Calculated properties

Q: What does r²SCAN give for the Mg_i defect in zincblende GeSi?
A: The Bader charge of the Mg atom (defect charge +2) is 1.64 e.

Task: estimate the TASK on r2SCAN geometries result for InGaZnO4 (R3m) with Zr on 11.1% of the Zn sites (1.4×10²¹ cm⁻³) (crystal with Ga and Zn in separate layers, periodic array of neutral dopants, at the undoped r2SCAN lattice, no spin-orbit coupling) (remark: not checked against measurements).
Answer: Fermi level above the conduction band edge 1.756 eV

Task: estimate the r²SCAN result for a Zn atom (bonded to 4 O; 3.60 Å from the defect) at an O vacancy holding one H (charge +1; as H on metal; the missing O was bonded to 3 In; nearest metals In at 2.1 Å, In at 2.2 Å, In at 2.9 Å, In at 3.5 Å and Zn at 3.6 Å) in amorphous indium-zinc oxide (1:5 In:Zn) (remark: not checked against measurements; a learned potential made the glass; without the cell's charged background, about 0.2 eV higher per unit of positive charge; with the core hole its sign may differ).
Answer: initial-state Zn 1s binding-energy shift (relative to its element's mean in the defect-free film) 0.27 eV and initial-state Zn 1s binding-energy shift (relative to the same atom without the defect) 0.16 eV

Q: What does r²SCAN give for an In atom (neighbours O at 2.08, 2.16, 2.17, 2.20, 2.25 and 2.32 Å; nearest metal Ga at 2.97 Å; 4.4 Å from the defect) at an O vacancy holding two H (charge +1; as two H on metals; the missing O was bonded to 2 In, 1 Ga and 1 Zn; nearest metals Ga at 2.1 Å, In at 2.2 Å, Zn at 2.3 Å, In at 2.5 Å and Zn at 3.2 Å) in InGaZnO4 in the amorphous phase (remark: a learned potential made the glass; the structure isn't a minimum in HSE06; this form is never the stable one in HSE06)?
A: The net s spin on the atom (in its PAW sphere) is -0.002 electrons, the net p spin on the atom (in its PAW sphere) is 0.003 electrons and the net d spin on the atom (in its PAW sphere) is 0.005 electrons.

Task: estimate the r2SCAN + a Boltzmann size-effect model result for orthorhombic TiNi2Cu (Pmmn) ((011) top surface, current along [100], single crystal with fully diffuse surfaces, with the a axis shorter than b) (remark: not checked against measurements; its bulk resistivity comes from a calculation that missed its lab check).
Answer: thin-film resistivity at 295 K (5 nm thick) 18.2 μΩ cm, thin-film resistivity at 295 K (10 nm thick) 14.3 μΩ cm and thin-film resistivity at 295 K (20 nm thick) 12.2 μΩ cm

Task: estimate the B2GP-PLYP-D3(BJ)//ωB97X-D3(BJ) result for the gas-phase dissociation AsH2(NEtMe) → AsH2 + NEtMe (remark: not checked against measurements).
Answer: bond dissociation energy at 0 K 2.24 eV

Q: What does r2SCAN+rVV10 give for an F atom (bonded to Ta of the surface) of reacted HF (split into F (on Ta) and H (on Ta)) on uncovered, distorted (100) face of TaN in its cubic phase (coverage 0.65 per nm²) (remark: the thin slab distorts; the surface is metastable, as it has a lower form; other products may be lower)?
A: The bond length F-Ta (to the surface) is 1.90 Å and the height above the adsorbate-free surface's top heavy atom is 1.4 Å.

Q: What does rev-vdW-DF2 give for an ordered monolayer of the thiol C6H6S (R-SH → RS* + H*, R = phenyl, H* on a surface anion) on pristine anatase TiO2(101) (5.17 molecules per nm², 2 per cell) (remark: this kind of calculation missed its lab check)?
A: The monolayer thickness (from the uncoated surface's top atom to the molecules', not counting H) is 5.8 Å.

Task: estimate the r2SCAN+rVV10 result for the reaction H* + H* → H2(g) (recombinative desorption) at neighbouring atoms of two dimers in one row (Si-H and Si-H) on otherwise clean Si0.25Ge0.75(001)-2×1, strained to the lattice of Si (−3.0%) (2.36 nm² cell) (remark: one random arrangement of the alloy).
Answer: H-H distance at the transition state (a bond that the reaction forms) 0.90 Å, Si-H distance at the transition state (a bond that the reaction breaks, shorter of two) 1.91 Å, Si-H distance at the transition state (a bond that the reaction breaks, longer of two) 2.00 Å and lower bound on the transition state's imaginary frequency 295 cm-1

Q: What does r2SCAN+rVV10 on rescaled rev-vdW-DF2 geometries give for a single Si antisite atom on the Nb sublattice, 3.3 Å beneath the Si-terminated (10-12) surface of NbSi2 (remark: the same calculation in rev-vdW-DF2 missed its lab check on pure metals)?
A: The substitution energy (Si taken from solid Si, Nb returned to solid Nb) is 3.88 eV and the segregation energy (from the like site 4.1 Å deep, negative if this site is favored) is -0.55 eV.

Q: What does ωB97X-D3(BJ) give for gaseous SeOBr (name: bromooxoselenium)?
A: The Se-O distance is 1.619 Å, the Se-Br distance is 2.323 Å and the Br-Se-O angle is 106 degrees.

Q: What does HSE06+rVV10 on r2SCAN+rVV10 geometries give for one Rh atom on substrate-free monolayer 1H-WS2 with a W-centred vacancy complex that includes all six S neighbours, three from each face (where it lands, in a periodic sheet of 74 atoms)?
A: The highest filled level relative to the vacuum (on the atom's side) is -5.98 eV and the lowest empty level relative to the vacuum (on the atom's side) is -5.34 eV.

Task: estimate the DD-RSH-CAM result for the Cl_i defect in molybdenite (MoS2) (P6_3/mmc).
Answer: distance from the Cl atom to its nearest neighbour, S (charge +1) 1.91 Å and distance from the Cl atom to its nearest neighbour, S (charge -1) 2.62 Å

Task: estimate the r²SCAN result for HfCu2P2 (P-3m1) (r2SCAN structure).
Answer: product ρλ of resistivity and mean free path (constant mean free path, along a) 54.0 ×10⁻¹⁶ Ω m², product ρλ of resistivity and mean free path (constant mean free path, along c) 36.8 ×10⁻¹⁶ Ω m² and product ρλ of resistivity and mean free path (constant mean free path, from the conductivity's mean over directions) 46.7 ×10⁻¹⁶ Ω m²

Task: estimate the r²SCAN result for oxygen interstitial in a-Ga2O3 (charge 0, as a peroxide ion, with O bonded to Ga at 2.07 Å, Ga at 2.08 Å, and O bonded to Ga at 1.92 Å, Ga at 1.96 Å) (remark: a learned potential made the glass).
Answer: O-O bond length 1.483 Å, highest harmonic wavenumber of the defect's atoms, with the host held 872 cm-1 and mean Bader charge of that O -0.71 e

Q: What does r2SCAN ΔSCF give for the Va_Ga defect in zincblende GaP (charge -3, atom: Ga with 4 P at 2.31 to 2.39 Å, 3.8 Å from the defect) (remark: such values missed their lab check, which had only other elements)?
A: The core-level Ga 2p binding-energy shift (relative to the perfect crystal) is -1.02 eV, the initial-state part of the Ga 2p shift (relative to the perfect crystal) is -1.01 eV and the final-state (screening) part of the Ga 2p shift (relative to the perfect crystal) is -0.01 eV.

Q: What does B2GP-PLYP-D3(BJ)//ωB97X-D3(BJ) give for gaseous FeCp(CO)⁺ (quintet, cation of: carbonyl(cyclopentadienyl)iron) (remark: the singlet is spin-contaminated, so the true gap may differ much; a ground state's spin is unsure)?
A: The electronic energy of the singlet relative to the quintet is 0.84 eV.

Task: estimate the r2SCAN-D4//ωB97X-D3(BJ) result for the abstraction reaction SiH2I2 + CH3 → SiHI2 + CH4 in the gas phase.
Answer: reaction enthalpy at 298 K -75.4 kJ/mol

Task: estimate the transition-state theory on optB88-vdW//r2SCAN+rVV10 result for the reaction N-H* + APTES → N-Si(OEt)2(C3H8N)* + EtOH (APTES = (3-aminopropyl)triethoxysilane) on non-crystalline Si3N4 with 4.3 surface NH2 and 4.3 surface NH per square nanometer (1.16 nm² cell, gas at 10 Pa) (remark: r2SCAN+rVV10 missed its lab check on sticking probabilities; a higher saddle may lie on the way; crowded by its periodic images; its edge-sharing tetrahedra may be unusually reactive; one patch of a glass that a learned potential made; the slab has a lower form; with estimated vibrations).
Answer: log10 of the rate constant of the reaction from the adsorbed state in s⁻¹ (250 °C) -1.0

Q: What does scalar-relativistic MP2 give for an isolated pair of neutral Na and Br atoms (lowest electronic state found, relative to the separate atoms) (remark: not checked against measurements)?
A: The interaction energy (0.5 Å apart) is 794.3 eV, the interaction energy (0.6 Å apart) is 465.8 eV, the interaction energy (0.7 Å apart) is 273.1 eV, the interaction energy (0.8 Å apart) is 162.5 eV, the interaction energy (0.9 Å apart) is 100.5 eV and the interaction energy (1 Å apart) is 64.91 eV.

Q: What does HSE06 on r2SCAN geometries give for the antiphase boundary on (110) in cubic GaSb (F-43m) (under 3% compressive strain along the plane's normal, counting the work against that constant stress) (remark: not checked against measurements)?
A: The fault energy is 221 mJ/m².

Q: What does RPBE//rev-vdW-DF2 give for NH-precovered Rh(111) (5.7 NH per nm²) with adsorbed Rh(CH2CHCH2)3 (1.57 nm² cell) (remark: the same calculation in rev-vdW-DF2 missed its lab check on clean surfaces; it may split as it lands; it binds differently on the clean surface)?
A: The change in adsorption energy from the clean surface (positive if weaker) is 0.05 eV.

Task: estimate the r2SCAN ΔSCF on r2SCAN+rVV10 geometries result for an Al atom (bonded to 3 N, and to O of the surface) of intact adsorbed Al(NMe2)3 on a-SiO2 functionalized with OH at 4.1 groups/nm² (coverage 0.69 per nm²) (remark: not checked against measurements; one small patch, and a learned potential made the glass; the surface is metastable, as it has a lower form; at best metastable, as a reacted form is lower).
Answer: core-level Al 2p3/2 binding-energy shift (relative to Al bonded to 3 N in gaseous Al(NMe2)3) 0.73 eV, initial-state part of the Al 2p3/2 shift (relative to Al bonded to 3 N in gaseous Al(NMe2)3) 1.33 eV and final-state (screening) part of the Al 2p3/2 shift (relative to Al bonded to 3 N in gaseous Al(NMe2)3) -0.60 eV

Q: What does RPBE//r2SCAN+rVV10 give for a neutral As atom on Ge's site in clean Ge(111)-2×2 with adatoms (1.66 nm² cell) (remark: r2SCAN+rVV10 missed its lab check; its electronic state is in doubt)?
A: The segregation energy from the sixth atomic layer to the top atomic layer (a site that bears an adatom) (negative if favourable) is -0.58 eV.

Q: What does rev-vdW-DF2 give for MoOBr2 adsorbed on the Si-terminated (10-11) surface of hexagonal MoSi2?
A: The shortest bond from adsorbate Mo to surface Si is 2.40 Å, the shortest bond from adsorbate Mo to surface Mo is 2.56 Å, the shortest bond from adsorbate Br to surface Si is 2.49 Å, the shortest bond from adsorbate O to surface Si is 1.72 Å, the shortest bond from adsorbate O to surface Mo is 2.15 Å and the longest Mo-Br bond length within the adsorbate is 2.71 Å.

Task: estimate the r²SCAN result for Mg-doped wurtzite ZnO with Mg on 33.3% of cation sites ((0001) film at +1% biaxial strain, one quasi-random Zn32Mg16O48 cell) (remark: not checked against measurements).
Answer: longitudinal sound speed along c at open circuit 6.61 km/s

Q: What does B2GP-PLYP-D3(BJ)//ωB97X-D3(BJ) give for the gas-phase dissociative ionization e⁻ + RuF(CO)3 → Ru(CO)3 + F⁺ + 2 e⁻ (remark: not checked against measurements)?
A: The thermochemical threshold energy at 0 K is 21.30 eV.

Task: estimate the RPBE on rescaled r2SCAN geometries result for O trapped at a vacancy in cubic Cu (Fm-3m) (vacancies in equilibrium, under 1 bar of O2, if no compound forms) (remark: not checked against measurements).
Answer: log10 of the solubility in O atoms per host atom (100 °C) -11.9, log10 of the solubility in O atoms per host atom (400 °C) -8.1 and log10 of the solubility in O atoms per host atom (800 °C) -6.2

Q: What does RPBE give for a threefold-coordinated Si atom with one dangling bond and three Si neighbours, near the interface between Si2N2O and Si(001) (1.0 Å into the Si from interface 2, total charge 0, reaction: Si• + HF → Si-F + H) (remark: one path at one site in one model; the released atom ends up bonded, not free; not checked against measurements)?
A: The energy of the initial state relative to the neutral dangling bond alone and HF in the gas is 0.89 eV, the energy of the final state relative to the neutral dangling bond alone and HF in the gas is 0.48 eV and the reaction energy from separated reactants to separated products is 0.96 eV.

Q: What does LAK on r2SCAN geometries give for an O atom (bonded to 3 In; 3.25 Å from the defect) at an O vacancy (charge +2; the missing O was bonded to 2 In and 2 Ga; nearest metals In at 2.2 Å, Ga at 2.4 Å, In at 2.5 Å, Ga at 2.6 Å and Ga at 3.4 Å) in amorphous indium-gallium oxide (3:1 In:Ga) (remark: such values missed their lab check; a learned potential made the glass; includes a lasting rearrangement of the glass)?
A: The quadrupole coupling C_Q of ¹⁷O is 3.63 MHz.

Task: estimate the r2SCAN with HSE06 band edges result for the H_i defect in B1 MgO (in the growth that favours it most, with chemical potentials relative to the elements of -0.71 eV for H) (remark: not checked against measurements).
Answer: formation energy with Fermi level at valence band top (charge +1) -0.66 eV, formation energy with Fermi level at valence band top (charge 0) 4.63 eV, formation energy with Fermi level at valence band top (charge -1) 8.98 eV and formation energy with Fermi level in mid gap 2.60 eV

Q: What does r2SCAN with HSE06 band edges give for W on Al's site in GaAl7N8 (Cm) (an ordered alloy, on the 4b site with 4 N neighbours at a mean 1.89 Å) (remark: a charge may not be stable)?
A: The lowest stable charge is -2 e.